SCAN gives Ge$_{6}$Si$_{3}$C (I-4m2) (remark: doubtful: it includes the strain energy of another functional's geometry) a ΔH$_{f}$ of 0.27 eV per atom.